{"formula": "bixbyite In2O3", "sg": "#206", "case": "H_O center, charge state +1", "xc": "DFT (r2SCAN)", "remark": "rough, as an atom is too loosely held to be harmonic", "smallest eigenvalue of the on-site force-constant matrix of H [eV/Å²]": 1.4, "intermediate principal on-site spring constant k_mid of hydrogen [eV/Å²]": 2.2, "on-site IFC of H (stiffest axis) [eV/Å²]": 4.0}